Mn<sub>3</sub>Co<sub>4</sub>Ga [I4/mmm, no. 139], j: 0.5, double counting: fixed, bands: r2scan, kelvin: 600 by r2SCAN+DMFT at 600 K with J = 0.5 eV and a fixed double counting -> relative change in resistivity for a tenfold reduction in the assumed scattering rate 12 %, DMFT-calculated S²/ρ in the PM phase at 600 K 1.6 μW/(cm K²), electronic thermal conductivity κ<sub>e</sub> in the paramagnetic state at 600 K from DMFT 14.7 W/(m·K)
Co<sub>3</sub>Pt<sub>5</sub> [Cmmm, no. 65] by r2SCAN+DMFT at 600 K with a fixed double counting -> relative change in resistivity for a tenfold reduction in the assumed scattering rate 26 %, electronic thermal conductivity κ<sub>e</sub> in the paramagnetic state at 600 K from DMFT 40.1 W/(m·K)
ScMn<sub>6</sub>Si<sub>6</sub> [P6/mmm, no. 191] by r2SCAN+DMFT at 600 K with a fixed double counting -> relative change in resistivity for a tenfold reduction in the assumed scattering rate 18 %, electronic thermal conductivity κ<sub>e</sub> in the paramagnetic state at 600 K from DMFT 13.6 W/(m·K)
CoNi<sub>2</sub>B [Pnma, no. 62] by r2SCAN+DMFT at 600 K with a fixed double counting -> relative change in resistivity for a tenfold reduction in the assumed scattering rate 37 %, electronic thermal conductivity κ<sub>e</sub> in the paramagnetic state at 600 K from DMFT 20.9 W/(m·K)
Ti<sub>2</sub>Co<sub>12</sub>P<sub>7</sub> [P-6, no. 174] by r2SCAN+DMFT at 600 K with a fixed double counting -> relative change in resistivity for a tenfold reduction in the assumed scattering rate 24 %, DMFT-calculated S²/ρ in the PM phase at 600 K 0.0 μW/(cm K²), electronic thermal conductivity κ<sub>e</sub> in the paramagnetic state at 600 K from DMFT 5.1 W/(m·K)
Mn3Co4Al [I4/mmm] by r2SCAN+DMFT at 600 K with a fixed double counting -> relative change in resistivity for a tenfold reduction in the assumed scattering rate 3 %, DMFT-calculated S²/ρ in the PM phase at 600 K 1.8 μW/(cm K²), DMFT electronic thermal conductivity κ<sub>e</sub> at 600 K 9.65 W/(m·K)
kagome FeGe by r2SCAN+DMFT at 600 K with a fixed double counting -> relative change in resistivity for a tenfold reduction in the assumed scattering rate 20 %, electronic thermal conductivity κ<sub>e</sub> in the paramagnetic state at 600 K from DMFT 14.4 W/(m·K)
NdFe2Ge2 [I4/mmm], j: 0.4, double counting: fixed, bands: r2scan, kelvin: 600 by r2SCAN+DMFT at 600 K with J = 0.4 eV and a fixed double counting -> relative change in resistivity for a tenfold reduction in the assumed scattering rate 54 %
Co<sub>2</sub>VSi [Fm-3m, no. 225] by r2SCAN+DMFT at 600 K with a fixed double counting -> relative change in resistivity for a tenfold reduction in the assumed scattering rate 50 %
Y2Ti2Co15 [R-3m], j: 1.4, double counting: fixed, bands: r2scan, kelvin: 600 by r2SCAN+DMFT at 600 K with J = 1.4 eV and a fixed double counting -> relative change in resistivity for a tenfold reduction in the assumed scattering rate 10 %, electronic thermal conductivity κ<sub>e</sub> in the paramagnetic state at 600 K from DMFT 14.1 W/(m·K)
MnOs [Pm-3m], double counting: fixed, bands: r2scan, kelvin: 600 by r2SCAN+DMFT at 600 K with a fixed double counting -> relative change in resistivity for a tenfold reduction in the assumed scattering rate 24 %, DMFT-calculated S²/ρ in the PM phase at 600 K 0.2 μW/(cm K²), electronic thermal conductivity κ<sub>e</sub> in the paramagnetic state at 600 K from DMFT 26.2 W/(m·K)
Ti<sub>2</sub>Mn<sub>3</sub>Ge [P6<sub>3</sub>/mmc, no. 194] by r2SCAN+DMFT at 600 K with a fixed double counting -> relative change in resistivity for a tenfold reduction in the assumed scattering rate 44 %, electronic thermal conductivity κ<sub>e</sub> in the paramagnetic state at 600 K from DMFT 15.1 W/(m·K)